formula, system, theory, remark, result
a-InGaZnO (In:Ga:Zn = 2:1:1), "O atom (bonded to 2 In and 1 Ga; 2.76 Å from the defect) at an O vacancy holding two H (charge +2; as one H on metal and a hydroxyl; the missing O was bonded to 2 Ga and 1 Zn; nearest metals Ga at 1.8 Å, Ga at 1.9 Å, Zn at 2.1 Å, Ga at 2.5 Å and Ga at 3.7 Å)", r²SCAN, such values missed their lab check; a learned potential made the glass, ¹⁷O C_Q 5.59 MHz; electric field gradient asymmetry parameter 0.34
a-InGaO (In:Ga = 3:1), "O atom (bonded to 3 In and 1 Ga; 2.90 Å from the defect) at interstitial H (charge -1; as a hydroxyl; nearest metals Ga at 2.4 Å, Ga at 2.5 Å, In at 2.7 Å, Ga at 2.8 Å and In at 3.0 Å)", LAK on r2SCAN geometries, "such values missed their lab check; a learned potential made the glass; it may ionize in a larger cell; metals trap two of the electrons, and in HSE06 such forms are almost never as stable as charge +1; includes a lasting rearrangement of the glass; the sign means little, as η is near 1", ¹⁷O C_Q -2.06 MHz
amorphous Ga-Zn oxide (Ga:Zn = 2:1), "O atom (bonded to 2 Ga and 1 Zn; 3.43 Å from the defect) at an O vacancy holding one H (charge -1; as H on metal; the missing O was bonded to 3 Ga; nearest metals Ga at 1.9 Å, Ga at 1.9 Å, Ga at 2.3 Å, Zn at 3.2 Å and Ga at 3.3 Å)", LAK on r2SCAN geometries, "such values missed their lab check; a learned potential made the glass; metals trap two of the electrons, and in HSE06 such forms are almost never as stable as charge +1", ¹⁷O C_Q 5.79 MHz
amorphous-phase In2O3, "O atom (bonded to 4 In at 2.15 to 2.39 Å), melt-quench model no. 4, without defects", LAK on r2SCAN geometries, such values missed their lab check; a learned potential made the glass, ¹⁷O C_Q 2.94 MHz
a-InGaZnO (In:Ga:Zn = 1:1:2), "O atom (bonded to 1 In and 3 Zn; 2.97 Å from the defect) at an O vacancy (charge 0; the missing O was bonded to 2 In and 2 Zn; nearest metals Zn at 1.7 Å, In at 1.8 Å, In at 2.5 Å, Zn at 2.6 Å and Zn at 3.5 Å)", HSE06 on r2SCAN geometries, such values missed their lab check; a learned potential made the glass, ¹⁷O C_Q -3.52 MHz
amorphous InGaZnO4 quenched at 3 K/ps, "O atom (bonded to 1 In, 1 Ga and 2 Zn; 3.23 Å from the defect) at an O vacancy (charge +2; the missing O was bonded to 1 In and 2 Ga; nearest metals Ga at 2.4 Å, Zn at 2.7 Å, Ga at 2.7 Å, In at 2.8 Å and Zn at 2.8 Å)", r²SCAN, such values missed their lab check; a learned potential made the glass, ¹⁷O C_Q -1.46 MHz; electric field gradient asymmetry parameter 0.48
a-InGaZnO (In:Ga:Zn = 3:1:1), "O atom (bonded to 3 In and 1 Ga; 2.97 Å from the defect) at an O vacancy holding two H (charge 0; as two H on metals; the missing O was bonded to 2 In and 2 Zn; nearest metals Zn at 1.9 Å, In at 2.2 Å, Zn at 2.5 Å, In at 2.5 Å and Zn at 3.0 Å)", LAK on r2SCAN geometries, such values missed their lab check; a learned potential made the glass, ¹⁷O C_Q -1.22 MHz
a-InGaZnO (In:Ga:Zn = 4:2:3), "O atom (bonded to 2 In, 1 Ga and 1 Zn; 2.26 Å from the defect) at an O vacancy holding one H (charge +1; as H on metal; the missing O was bonded to 2 In and 2 Ga; nearest metals Ga at 1.8 Å, Ga at 2.1 Å, In at 2.5 Å, In at 2.5 Å and Zn at 3.2 Å)", LAK on r2SCAN geometries, such values missed their lab check; a learned potential made the glass, ¹⁷O C_Q 2.65 MHz
a-InGaZnO (In:Ga:Zn = 2:1:2), "O atom (bonded to 1 In and 3 Zn; 2.58 Å from the defect) at interstitial H (charge -1; as H on metal; nearest metals Zn at 1.5 Å, Zn at 1.9 Å, Zn at 2.3 Å, In at 2.7 Å and Zn at 3.3 Å)", HSE06 on r2SCAN geometries, such values missed their lab check; a learned potential made the glass; usually not the lowest form at this charge; includes a lasting rearrangement of the glass, ¹⁷O C_Q -3.13 MHz
a-InZnO (In:Zn = 1:2), "O atom (bonded to 2 In and 2 Zn at 1.96 to 2.26 Å), melt-quench model no. 2, without defects", r2SCAN with semicore states, such values missed their lab check; a learned potential made the glass, ¹⁷O C_Q -3.07 MHz
a-InGaZnO (In:Ga:Zn = 1:1:4), "O atom (bonded to 1 In and 3 Zn; 3.02 Å from the defect) at an O vacancy (charge 0; the missing O was bonded to 2 In and 2 Zn; nearest metals In at 1.8 Å, In at 2.2 Å, Zn at 2.4 Å, Zn at 3.0 Å and Zn at 3.4 Å)", r²SCAN, such values missed their lab check; a learned potential made the glass; it may ionize in a larger cell, ¹⁷O C_Q 2.44 MHz; electric field gradient asymmetry parameter 0.34
amorphous In-Ga-Zn oxide (In:Ga:Zn = 1:3:6), "O atom (bonded to 1 In, 1 Ga and 1 Zn at 1.82 to 2.03 Å), defect-free, quenched sample 4", LAK on r2SCAN geometries, such values missed their lab check; a learned potential made the glass, ¹⁷O C_Q 5.84 MHz
a-InGaZnO (In:Ga:Zn = 3:1:2), "O atom (bonded to 2 In and 1 Ga; to 3 In and 1 Ga without the defect; 2.90 Å from the defect) at an O vacancy holding one H (charge +1; as H on metal; the missing O was bonded to 2 In, 1 Ga and 1 Zn; nearest metals Zn at 1.8 Å, In at 2.0 Å, In at 2.1 Å, Ga at 2.8 Å and Ga at 3.5 Å)", LAK on r2SCAN geometries, such values missed their lab check; a learned potential made the glass, ¹⁷O C_Q 3.77 MHz
a-InGaO (In:Ga = 1:5), "O atom (bonded to 3 Ga; 2.75 Å from the defect) (the lower in coupling of 2 such) at an O vacancy holding one H (charge -1; as H on metal; the missing O was bonded to 3 Ga; nearest metals Ga at 1.6 Å, In at 1.8 Å, Ga at 2.1 Å, Ga at 3.1 Å and Ga at 3.4 Å)", HSE06 on r2SCAN geometries, "such values missed their lab check; a learned potential made the glass; metals trap two of the electrons, and in HSE06 such forms are almost never as stable as charge +1", ¹⁷O C_Q 4.96 MHz
amorphous In-Ga-Zn oxide (In:Ga:Zn = 1:2:1), "O atom (bonded to 2 In and 1 Ga at 1.86 to 2.13 Å) (the lower in coupling of 2 such), defect-free, quenched sample 4", HSE06 on r2SCAN geometries, such values missed their lab check; a learned potential made the glass, ¹⁷O C_Q 4.69 MHz
amorphous In-Ga-Zn oxide (In:Ga:Zn = 5:1:3), "O atom (bonded to 2 In and 2 Zn at 1.99 to 2.20 Å), defect-free, quenched sample 3", LAK on r2SCAN geometries, such values missed their lab check; a learned potential made the glass, ¹⁷O C_Q -1.56 MHz
amorphous-phase Ga2O3, "O atom (bonded to 3 Ga; 3.29 Å from the defect) (the higher in coupling of 2 such) at interstitial H (charge -1; as a hydroxyl; nearest metals Ga at 2.2 Å, Ga at 2.7 Å, Ga at 3.0 Å, Ga at 3.2 Å and Ga at 3.3 Å)", HSE06 on r2SCAN geometries, "such values missed their lab check; a learned potential made the glass; metals trap two of the electrons, and in HSE06 such forms are almost never as stable as charge +1; includes a lasting rearrangement of the glass", ¹⁷O C_Q 6.82 MHz
a-InGaZnO (In:Ga:Zn = 2:1:3), "O atom (bonded to 1 In, 1 Ga and 1 Zn at 1.83 to 2.08 Å), melt-quench model no. 1, without defects", r²SCAN, such values missed their lab check; a learned potential made the glass, ¹⁷O C_Q 5.21 MHz; electric field gradient asymmetry parameter 0.73
amorphous In-Zn oxide (In:Zn = 1:1), "O atom (bonded to 3 In and 1 Zn; 3.05 Å from the defect) at an O vacancy holding one H (charge +1; as H on metal; the missing O was bonded to 1 In and 3 Zn; nearest metals Zn at 1.9 Å, Zn at 2.0 Å, Zn at 2.1 Å, Zn at 2.7 Å and In at 3.0 Å)", r²SCAN, "such values missed their lab check; a learned potential made the glass; includes a lasting rearrangement of the glass; the sign means little, as η is near 1", ¹⁷O C_Q -2.14 MHz; electric field gradient asymmetry parameter 0.91
amorphous In-Ga-Zn oxide (In:Ga:Zn = 1:3:2), "O atom (bonded to 2 In and 1 Ga; 2.92 Å from the defect) at interstitial H (charge -1; as H on metal; nearest metals In at 1.7 Å, Zn at 1.9 Å, Ga at 2.3 Å, Ga at 2.9 Å and In at 3.3 Å)", HSE06 on r2SCAN geometries, such values missed their lab check; a learned potential made the glass; usually not the lowest form at this charge, ¹⁷O C_Q 3.20 MHz
amorphous In-Ga oxide (In:Ga = 1:1), "O atom (of a hydroxyl; neighbours In at 2.07 Å (which has 4 O), In at 2.18 Å (5 O); H at 0.981 Å; 0.98 Å from the defect) at interstitial H (charge +1; as a hydroxyl; nearest metals In at 2.6 Å, In at 2.7 Å, Ga at 2.8 Å, In at 2.8 Å and Ga at 2.9 Å)", r²SCAN, "such values missed their lab check; a learned potential made the glass; the sign means little, as η is near 1", ¹⁷O C_Q 5.33 MHz; electric field gradient asymmetry parameter 0.97
a-InGaZnO (In:Ga:Zn = 4:1:1), "O atom (bonded to 2 In and 1 Zn; 3.11 Å from the defect) at an O vacancy (charge +2; the missing O was bonded to 2 In and 2 Zn; nearest metals In at 2.0 Å, Zn at 2.4 Å, In at 2.7 Å, Zn at 2.8 Å and In at 3.4 Å)", LAK on r2SCAN geometries, such values missed their lab check; a learned potential made the glass; includes a lasting rearrangement of the glass, ¹⁷O C_Q 6.39 MHz
a-GaZnO (Ga:Zn = 5:1), "O atom (bonded to 4 Ga; to 3 Ga without the defect; 2.63 Å from the defect) at an O vacancy holding one H (charge +1; as H on metal; the missing O was bonded to 3 Ga; nearest metals Ga at 1.7 Å, Ga at 1.8 Å, Ga at 2.2 Å, Ga at 3.5 Å and Ga at 3.5 Å)", r²SCAN, such values missed their lab check; a learned potential made the glass, ¹⁷O C_Q 2.93 MHz; electric field gradient asymmetry parameter 0.51
a-InGaZnO (In:Ga:Zn = 2:2:1), "O atom (bonded to 2 In and 1 Ga; 3.16 Å from the defect) at interstitial H (charge -1; as a hydroxyl; nearest metals Ga at 2.5 Å, In at 2.7 Å, Ga at 3.2 Å, In at 3.2 Å and Ga at 3.5 Å)", HSE06 on r2SCAN geometries, "such values missed their lab check; a learned potential made the glass; it may ionize in a larger cell; metals trap two of the electrons, and in HSE06 such forms are almost never as stable as charge +1; includes a lasting rearrangement of the glass", ¹⁷O C_Q 5.30 MHz